formula & space group & case & functional & remark & result \\
\hline
monoclinic hafnium oxide & P2$_1$/c & Hf-site Mg adjacent to Hf-site W ($\mathrm{Mg_{Hf}}$–$\mathrm{W_{Hf}}$), charge-state-specific ground-state geometry & DFT-HSE06 & not checked against measurements & change in defect formation energy at -1.5% volumetric strain under hydrostatic deformation, charge state 0 -123 meV; change in defect formation energy at +1.5% volumetric strain under hydrostatic deformation, charge state 0 109 meV; ΔE$_{form}$ (-2% biaxial strain, (001) plane, q = 0) -283 meV; ΔE$_{form}$ (+2% biaxial strain, (001) plane, q = 0) 157 meV; formation energy relative to the unstrained crystal at -1% strain under [100] uniaxial stress, defect charge 0 -30 meV; formation energy relative to the unstrained crystal at +1% strain under [100] uniaxial stress, defect charge 0 27 meV \\
zinc oxide & - & Zn-site Cu adjacent to O-site S ($\mathrm{Cu_{Zn}}$–$\mathrm{S_{O}}$), charge-state-specific ground-state geometry & DFT-HSE06 & not checked against measurements & variation in defect formation energy with Fermi level at the top of the valence band, charge state +2, isotropic volume change of -1.5% 304 meV; variation in defect formation energy with Fermi level at the top of the valence band, charge state +2, isotropic volume change of +1.5% -308 meV; change in defect formation energy at -2% biaxial strain in the (001) plane for charge state +2, with the Fermi level at the VBM 315 meV; change in defect formation energy at +2% biaxial strain in the (001) plane for charge state +2, with the Fermi level at the VBM -406 meV; formation energy at -1% strain under [100] uniaxial stress relative to the unstrained crystal, charge state +2, energetically most favourable orientation, Fermi level at the valence band maximum 22 meV; formation energy at +1% strain under [100] uniaxial stress relative to the unstrained crystal, charge state +2, energetically most favourable orientation, Fermi level at the valence band maximum -60 meV \\
cubic boron nitride & - & B-site C adjacent to B-site Mg ($\mathrm{C_{B}}$–$\mathrm{Mg_{B}}$), charge-state-specific ground-state geometry & DFT-HSE06 & not checked against measurements & variation in defect formation energy with Fermi level at the top of the valence band, charge state +1, isotropic volume change of -1.5% 323 meV; variation in defect formation energy with Fermi level at the top of the valence band, charge state +1, isotropic volume change of +1.5% -316 meV; formation energy shift for q = +1 at E$_F$ = E$_V$ under -2% in-plane biaxial strain on (001), energetically preferred orientation 695 meV; formation energy at -1% strain under [110] uniaxial stress relative to the unstrained crystal, charge state +1, energetically most favourable orientation, Fermi level at the valence band maximum 189 meV; formation energy at +1% strain under [110] uniaxial stress relative to the unstrained crystal, charge state +1, energetically most favourable orientation, Fermi level at the valence band maximum -155 meV \\
gallium nitride & - & Ga-site Li adjacent to N-site P ($\mathrm{Li_{Ga}}$–$\mathrm{P_{N}}$), charge-state-specific ground-state geometry & DFT-HSE06 & not checked against measurements & variation in defect formation energy with Fermi level at the top of the valence band, charge state -1, isotropic volume change of -1.5% 218 meV; variation in defect formation energy with Fermi level at the top of the valence band, charge state -1, isotropic volume change of +1.5% -222 meV; change in defect formation energy at -2% biaxial strain in the (001) plane for charge state -1, with the Fermi level at the VBM 563 meV; change in defect formation energy at +2% biaxial strain in the (001) plane for charge state -1, with the Fermi level at the VBM -746 meV; change in defect formation energy at -1% strain under uniaxial stress along [100], charge state -1, Fermi level at the VBM 60 meV; change in defect formation energy at +1% strain under uniaxial stress along [100], charge state -1, Fermi level at the VBM -139 meV \\